Simulation summary

Within r2SCAN, HoTaO4 in P2/c is found to have a phonon contribution to the Helmholtz free energy (T = 50 K) of 67 meV atom⁻¹, a phonon contribution to the Helmholtz free energy (T = 100 K) of 66 meV atom⁻¹, a phonon contribution to the Helmholtz free energy (T = 200 K) of 56 meV atom⁻¹, a phonon contribution to the Helmholtz free energy (T = 298 K) of 39 meV atom⁻¹, a phonon contribution to the Helmholtz free energy (T = 600 K) of -49 meV atom⁻¹ and a phonon contribution to the Helmholtz free energy (T = 1000 K) of -220 meV atom⁻¹.